Crystal, System, Method, Remark, Result
amorphous Ga-Zn oxide (Ga:Zn = 1:1), "O atom (bonded to 2 Ga and 1 Zn; 2.28 Å from the defect) at an O vacancy (charge +2; the missing O was bonded to 1 Ga and 2 Zn; nearest metals Zn at 1.9 Å, Ga at 2.4 Å, Zn at 2.4 Å, Ga at 2.7 Å and Zn at 2.8 Å)", LAK on r2SCAN geometries, such values missed their lab check; a learned potential made the glass, quadrupole coupling C_Q of ¹⁷O -5.00 MHz
amorphous oxide with a metal composition of In:Ga:Zn = 10:1:1, "O atom (bonded to 3 In at 2.05 to 2.19 Å), defect-free, quenched sample 6", LAK on r2SCAN geometries, such values missed their lab check; a learned potential made the glass, quadrupole coupling C_Q of ¹⁷O 3.20 MHz
amorphous oxide with a metal composition of In:Ga:Zn = 2:1:3, "O atom (bonded to 1 In and 2 Zn; 3.73 Å from the defect) at interstitial H (charge -1; as a hydroxyl; nearest metals Zn at 2.4 Å, Zn at 2.5 Å, Ga at 2.5 Å, In at 2.8 Å and Ga at 3.0 Å)", LAK on r2SCAN geometries, "such values missed their lab check; a learned potential made the glass; metals trap two of the electrons, and in HSE06 such forms are almost never as stable as charge +1; includes a lasting rearrangement of the glass", quadrupole coupling C_Q of ¹⁷O 4.85 MHz
amorphous InZnO_x (In/Zn = 1/2), "O atom (bonded to 1 In and 3 Zn; 2.68 Å from the defect) at interstitial H (charge -1; as a hydroxyl; nearest metals Zn at 2.5 Å, Zn at 2.6 Å, Zn at 2.6 Å, In at 2.7 Å and In at 2.7 Å)", HSE06 on r2SCAN geometries, "such values missed their lab check; a learned potential made the glass; it may ionize in a larger cell; metals trap two of the electrons, and in HSE06 such forms are almost never as stable as charge +1; includes a lasting rearrangement of the glass", quadrupole coupling C_Q of ¹⁷O 2.41 MHz
amorphous GaZnO_x (Ga/Zn = 2/1), "O atom (bonded to 1 Ga and 2 Zn at 1.87 to 1.95 Å), defect-free, quenched sample 8", r2SCAN with semicore states, such values missed their lab check; a learned potential made the glass, quadrupole coupling C_Q of ¹⁷O 5.19 MHz
amorphous In-Ga-Zn oxide (In:Ga:Zn = 4:1:1), "O atom (bonded to 1 In, 1 Ga and 1 Zn; 3.75 Å from the defect) at an O vacancy (charge +2; the missing O was bonded to 2 In, 1 Ga and 1 Zn; nearest metals Zn at 2.2 Å, Ga at 2.3 Å, In at 2.5 Å, In at 2.5 Å and Ga at 3.2 Å)", LAK on r2SCAN geometries, such values missed their lab check; a learned potential made the glass; includes a lasting rearrangement of the glass, quadrupole coupling C_Q of ¹⁷O 4.77 MHz
amorphous In-Ga-Zn oxide (In:Ga:Zn = 2:1:2), "O atom (bonded to 2 In, 1 Ga and 1 Zn; 2.79 Å from the defect) at an O vacancy holding two H (charge +2; as one H on metal and a hydroxyl; the missing O was bonded to 2 In and 1 Zn; nearest metals In at 1.8 Å, Zn at 2.5 Å, Zn at 2.7 Å, In at 2.8 Å and Zn at 3.2 Å)", HSE06 on r2SCAN geometries, "such values missed their lab check; a learned potential made the glass; the structure isn't a minimum in HSE06; includes a lasting rearrangement of the glass; the sign means little, as η is near 1", quadrupole coupling C_Q of ¹⁷O 4.00 MHz
amorphous InGaO_x (In/Ga = 1/2), "O atom (bonded to 2 In and 2 Ga at 1.87 to 2.33 Å), defect-free, quenched sample 4", r2SCAN with semicore states, such values missed their lab check; a learned potential made the glass, quadrupole coupling C_Q of ¹⁷O -1.76 MHz
amorphous In-Ga oxide (In:Ga = 2:1), "O atom (bonded to 2 In and 1 Ga at 1.82 to 2.17 Å), defect-free, quenched sample 3", r2SCAN with semicore states, such values missed their lab check; a learned potential made the glass, quadrupole coupling C_Q of ¹⁷O 4.52 MHz
amorphous oxide with a metal composition of In:Ga:Zn = 1:1:4, "O atom (bonded to 1 In, 1 Ga and 1 Zn; 3.61 Å from the defect) at an O vacancy holding one H (charge -1; as H on metal; the missing O was bonded to 1 In and 2 Zn; nearest metals Zn at 1.6 Å, Zn at 1.8 Å, In at 1.8 Å, Zn at 2.8 Å and In at 2.9 Å)", LAK on r2SCAN geometries, "such values missed their lab check; a learned potential made the glass; metals trap two of the electrons, and in HSE06 such forms are almost never as stable as charge +1", quadrupole coupling C_Q of ¹⁷O 4.34 MHz
amorphous oxide with a metal composition of In:Ga:Zn = 1:3:2, "O atom (bonded to 1 In and 2 Zn; to 2 In and 2 Zn without the defect; 3.48 Å from the defect) at interstitial H (charge -1; as a hydroxyl; nearest metals Zn at 2.6 Å, Zn at 2.7 Å, Ga at 2.7 Å, In at 2.8 Å and Ga at 2.9 Å)", LAK on r2SCAN geometries, "such values missed their lab check; a learned potential made the glass; metals trap two of the electrons, and in HSE06 such forms are almost never as stable as charge +1; the sign means little, as η is near 1", quadrupole coupling C_Q of ¹⁷O 1.82 MHz
amorphous Ga-Zn oxide (Ga:Zn = 5:1), "O atom (bonded to 3 Ga; 3.27 Å from the defect) at an O vacancy holding one H (charge -1; as H on metal; the missing O was bonded to 2 Ga and 2 Zn; nearest metals Zn at 1.6 Å, Ga at 1.8 Å, Ga at 2.1 Å, Zn at 2.2 Å and Ga at 3.2 Å)", HSE06 on r2SCAN geometries, such values missed their lab check; a learned potential made the glass; metals trap two of the electrons, quadrupole coupling C_Q of ¹⁷O -5.74 MHz
a-InGaZnO4 cooled at a rate of 3 × 10¹² K/s, "O atom (bonded to 2 Ga and 2 Zn at 1.88 to 2.17 Å), defect-free, quenched sample 6", LAK on r2SCAN geometries, such values missed their lab check; a learned potential made the glass, quadrupole coupling C_Q of ¹⁷O 3.11 MHz
amorphous InZnO_x (In/Zn = 5/1), "O atom (bonded to 4 In at 2.08 to 2.53 Å), defect-free, quenched sample 6", LAK on r2SCAN geometries, such values missed their lab check; a learned potential made the glass, quadrupole coupling C_Q of ¹⁷O 2.95 MHz
amorphous GaZnO_x (Ga/Zn = 1/2), "O atom (bonded to 3 Zn; 3.20 Å from the defect) at an O vacancy holding one H (charge -1; as H on metal; the missing O was bonded to 1 Ga and 3 Zn; nearest metals Zn at 1.7 Å, Ga at 1.9 Å, Zn at 1.9 Å, Zn at 2.0 Å and Zn at 3.5 Å)", HSE06 on r2SCAN geometries, "such values missed their lab check; a learned potential made the glass; it may ionize in a larger cell; metals trap two of the electrons, and in HSE06 such forms are almost never as stable as charge +1", quadrupole coupling C_Q of ¹⁷O 4.50 MHz
amorphous oxide with a metal composition of In:Ga:Zn = 3:1:1, "O atom (bonded to 3 In and 1 Ga; 3.08 Å from the defect) at an O vacancy holding one H (charge -1; as H on metal; the missing O was bonded to 4 In; nearest metals In at 2.2 Å, In at 2.3 Å, In at 2.5 Å, In at 2.6 Å and Ga at 3.5 Å)", HSE06 on r2SCAN geometries, "such values missed their lab check; a learned potential made the glass; it may ionize in a larger cell; metals trap two of the electrons, and in HSE06 such forms are almost never as stable as charge +1", quadrupole coupling C_Q of ¹⁷O -1.72 MHz
amorphous oxide with a metal composition of In:Ga:Zn = 1:4:1, "O atom (bonded to 2 In and 2 Ga; 3.70 Å from the defect) at interstitial H (charge -1; as H on metal; nearest metals Ga at 1.6 Å, Zn at 1.8 Å, Ga at 2.8 Å, Ga at 2.9 Å and Ga at 3.0 Å)", LAK on r2SCAN geometries, such values missed their lab check; a learned potential made the glass; usually not the lowest form at this charge, quadrupole coupling C_Q of ¹⁷O -1.60 MHz
amorphous InZnO_x (In/Zn = 1/3), "O atom (bonded to 5 Zn at 2.00 to 2.19 Å), defect-free, quenched sample 7", r2SCAN with semicore states, such values missed their lab check; a learned potential made the glass, quadrupole coupling C_Q of ¹⁷O 1.57 MHz
amorphous In-Ga-Zn oxide (In:Ga:Zn = 1:3:6), "O atom (neighbours Ga at 1.94 Å (which has 4 O), Zn at 2.00 Å (4 O), Zn at 2.05 Å (3 O), Zn at 2.10 Å (3 O); 2.64 Å from the defect) at interstitial H (charge -1; as H on metal; nearest metals Zn at 1.6 Å, Zn at 1.7 Å, Zn at 2.9 Å, Zn at 3.1 Å and Zn at 3.2 Å)", LAK on r2SCAN geometries, "such values missed their lab check; a learned potential made the glass; usually not the lowest form at this charge; includes a lasting rearrangement of the glass; the sign means little, as η is near 1", quadrupole coupling C_Q of ¹⁷O -2.24 MHz; field-gradient asymmetry η 0.93
amorphous GaZnO_x (Ga/Zn = 1/5), "O atom (bonded to 4 Zn at 1.95 to 2.03 Å) (the lower in coupling of 2 such), defect-free, quenched sample 7", LAK on r2SCAN geometries, such values missed their lab check; a learned potential made the glass, quadrupole coupling C_Q of ¹⁷O -1.56 MHz
amorphous In-Ga-Zn oxide (In:Ga:Zn = 3:1:2), "O atom (bonded to 3 In and 1 Zn; 3.57 Å from the defect) at an O vacancy (charge +2; the missing O was bonded to 4 In; nearest metals In at 2.3 Å, In at 2.4 Å, In at 2.5 Å, In at 2.6 Å and Ga at 3.5 Å)", HSE06 on r2SCAN geometries, such values missed their lab check; a learned potential made the glass, quadrupole coupling C_Q of ¹⁷O -1.88 MHz
amorphous In-Ga-Zn oxide (In:Ga:Zn = 3:2:1), "O atom (bonded to 2 Ga and 1 Zn at 1.84 to 2.00 Å), defect-free, quenched sample 8", r2SCAN with semicore states, such values missed their lab check; a learned potential made the glass, quadrupole coupling C_Q of ¹⁷O 5.73 MHz
amorphous oxide with a metal composition of In:Ga:Zn = 5:1:6, "O atom (bonded to 4 In; to 3 In and 1 Zn without the defect; 2.38 Å from the defect) at an O vacancy holding one H (charge -1; as H on metal; the missing O was bonded to 3 In and 1 Zn; nearest metals Zn at 1.7 Å, In at 1.9 Å, In at 2.7 Å, Zn at 3.1 Å and In at 3.2 Å)", r²SCAN, "such values missed their lab check; a learned potential made the glass; metals trap two of the electrons, and in HSE06 such forms are almost never as stable as charge +1", quadrupole coupling C_Q of ¹⁷O 3.51 MHz; field-gradient asymmetry η 0.36
amorphous In-Ga-Zn oxide (In:Ga:Zn = 1:2:1), "O atom (bonded to 2 In and 2 Ga at 1.92 to 2.52 Å), defect-free, quenched sample 8", LAK on r2SCAN geometries, such values missed their lab check; a learned potential made the glass, quadrupole coupling C_Q of ¹⁷O -3.85 MHz